DFT results

formula, symmetry, functional, mean atomic volume [Å³/atom]
Ag2GaSe3, Cc, r²SCAN+rVV10, 24.8
Fe8Cu, I4/mmm, r2SCAN, 11.8
PtSbTe, Pmn21, r²SCAN+rVV10, 24.8
PdV4Se8, F-43m, r2SCAN, 20.8